Computed values

We ran ωB97M-V/SMD//B3LYP-D4 with no outer waters on [MoOCl2(H2O)3] in aqueous solution (six-coordinate, distorted octahedral, singlet spin state) and found that its Mo-Cl bond order (Wiberg) is 0.50, its Mo–oxo bond order (Wiberg) is 2.01, its lowest Mo–H2O bond order (Wiberg) is 0.17 and its highest Wiberg bond index (WBI) between Mo and a coordinated water molecule is 0.36.